With r2SCAN on r2SCAN+rVV10 geometries, we obtain for a surface Hf atom (bonded to 6 O, and to F of the adsorbate; 1.9 Å below the adsorbate-free surface's top heavy atom) beside intact adsorbed SF6 on HfO2(-111) (monoclinic, hydroxylated, 2.3 terminal OH nm⁻² + 2.3 bridging OH nm⁻²) (adsorbed at an areal density of 0.76/nm²) a ground-state Bader charge of Hf of 2.63 e and an atoms-in-molecules (AIM) charge on Hf with the core vacancy present and its charge counted of 2.78 e.